{"formula": "K2NpBr4Cl2", "sg": "#12", "xc": "r2SCAN+rVV10", "effective hole mass along a direction tilted 17° from the normal to the b–c plane [m0]": 11, "hole mass along the b-axis [m0]": 27, "hole effective mass m_h* at 17° from [001] [m0]": 34}
{"formula": "CsMn2Br6", "sg": "#12", "xc": "r2SCAN+U+rVV10", "effective hole mass along a direction tilted 24° from the normal to the b–c plane [m0]": 2.7, "hole mass along the b-axis [m0]": 9.7, "hole effective mass at 16° from [10−1] [m0]": 17}